First-principles data

ZnRh2Ir (I4/mmm, No. 139) | r²SCAN+rVV10 | computed bandgap energy: 0.00 eV
Hg2Au3AgO8 (P-1, No. 2) | r2SCAN | computed bandgap energy: 0.79 eV
NbWMo2C2 (P21), (001) surface, 18.2 Å film | HSE06 | computed bandgap energy: 0.00 eV
VMo (Pmmn) | HSE06 | computed bandgap energy: 0.00 eV
(110) Al4InY5 surface (P4/mmm, No. 123), film thickness 10.1 Å | PBEsol | computed bandgap energy: 0.00 eV
La2Cu2GeSn (P-6m2) | vdW-DF3-opt1 | computed bandgap energy: 0.00 eV
(11-20) Ti3VC3N surface (R3m, No. 160), film thickness 7.5 Å | HISS | computed bandgap energy: 0.00 eV
CuBaO4 (P-1, No. 2) | LDA+U | computed bandgap energy: 0.94 eV
(100) Au5Pd4 surface (I4/mmm, No. 139), film thickness 4.3 Å | HSE03 | computed bandgap energy: 0.00 eV
Zn3Se2Te (Cc), (010) surface, 6.1 Å film | HSE06 | computed bandgap energy: 2.89 eV
Na3VBr6 (C2), (100) surface, 10.1 Å film | PBEsol (remark: doubtful: the cells may differ in a second way, such as a distortion that only some of them made, so their differences needn't come from the stated change) | computed bandgap energy: 0.00 eV
Rh2As2TeSe (P2_1, No. 4) | PBEsol | computed bandgap energy: 0.46 eV